Computed values

## C24H30N8O6S2 (P-1, #2)
r²SCAN+rVV10 results
avg. Bader charge (C): 0.14 e
avg. Bader charge (H): 0.24 e
avg. Bader charge (O): -1.41 e
avg. Bader charge (N): -1.12 e
avg. Bader charge (S): 3.39 e

## C20H26CoF8N4O10 (P-1)
r²SCAN+rVV10 results
bulk-to-shear modulus ratio: 2.62
compressional wave velocity: 3.91 km s⁻¹
shear-wave speed c_s: 1.97 km s⁻¹
average acoustic velocity: 2.21 km s⁻¹
Debye temp.: 310 K
amorphous limit of the lattice thermal conductivity: 0.97 W/m·K

## Sr3SnRuO7 (I4mm, #107)
r2SCAN meta-GGA results
avg. Bader charge (Sr): 1.62 e
avg. Bader charge (Sn): 2.62 e
avg. Bader charge (Ru): 1.83 e
avg. Bader charge (O): -1.33 e

## K2NaPuF6 (P21/c)
r²SCAN shifted to the HSE06 gap results
direct absorption onset at α = 1 μm⁻¹: 6.22 eV
calculated E_onset − E_g: 2.29 eV
direct absorption onset at α = 10 μm⁻¹: 6.54 eV
direct absorption coefficient at 589 nm: 0.00 per μm
theoretical maximum power conversion efficiency of a 0.5 μm thick solar cell from direct absorption: 0.0 %

## RbBiCrCl6 (C2, #5)
r²SCAN+U+rVV10 results
occupied Cr 3d band center relative to the valence band maximum: -1.87 eV
chlorine 3p occupation number per atom: 5.5
occupied Cl 3p band center relative to the valence band maximum: -3.54 eV

## WMoTe4 (Cmm2, #35)
r²SCAN shifted to the HSE06 gap + SOC results
n_∞: 3.78
clamped-ion dielectric permittivity ε(∞): 14.3
real part of the complex refractive index at 589 nm: 4.49
optical anisotropy Δn in the long-wavelength limit: 0.862
birefringence value (Δn) at λ = 589 nm: 1.169
direct absorption onset at α = 1 μm⁻¹: 1.24 eV

## BaGa2Al2 (P4/nmm, #129)
r2SCAN meta-GGA results
L*: 81
CIE 1976 a* coordinate: -1
CIE b*: -4
CIE 1976 a,b chroma: 4

## La6IrBr11 (C2/m), 193Ir Mössbauer spectrum
r²SCAN+rVV10 results
iridium isomer shift referenced to metallic iridium: 3.13 mm/s

## K2MnBr4Cl2 (C2/m)
r²SCAN+U+rVV10 shifted to the HSE06 gap results
n_∞: 2.24
clamped-ion dielectric permittivity ε(∞): 5.04
real part of the complex refractive index at 589 nm: 3.00
optical anisotropy Δn in the long-wavelength limit: 0.267
birefringence value (Δn) at λ = 589 nm: 0.570
direct absorption onset at α = 1 μm⁻¹: 1.67 eV

## CH3NdO7S (P43)
r²SCAN+rVV10 shifted to the HSE06 gap results
remark: 4f levels left out
direct absorption onset at α = 1 μm⁻¹: 6.67 eV
calculated E_onset − E_g: 0.23 eV
direct absorption onset at α = 10 μm⁻¹: 7.46 eV
direct absorption coefficient at 589 nm: 0.00 per μm
theoretical maximum power conversion efficiency of a 0.5 μm thick solar cell from direct absorption: 0.0 %

## Y2FeIr4Ge3 (P-4m2)
r2SCAN meta-GGA results
largest local spin moment inside an integration sphere: 2.95 Bohr magnetons

## Rb4CdV5O15Cl (P4, #75)
r2SCAN meta-GGA results
Bader volume averaged over Rb sites: 26.8 Å3
Bader volume averaged over Cd sites: 15.3 Å3
Bader volume averaged over V sites: 7.8 Å3
Bader volume averaged over O sites: 18.2 Å3
Bader volume averaged over Cl sites: 31.5 Å3